With r2SCAN+rVV10, we obtain for LaAlSiS₅ [Pbca] a magnetization M of 0.00 μB per atom.